First-principles data

With PET-OMat-S (machine-learned potential), we obtain for the point defect Li_Hg (site 3 of 4) in Zn3Hg4Se2Te5 (#8) (1 out of 12) a substitution energy of -1.30 eV.
Calculations on a neutral Pd vacancy in Pd2AgCu5 (I4/mmm) (32-atom cell, from the pure elements) with AM05 (remark: doubtful: it includes the strain energy of another functional's geometry) yield a defect formation energy of 2.16 eV.